Computed values

PBE+D3(BJ) predicts that InTlNa₂ (F4̄3m, No. 216) has a mean density of states in a window of roughly ±0.2 eV centred on E_F of 0.257 states/eV per atom and an avg. Fermi velocity v_F of 7.620 10⁵ m/s.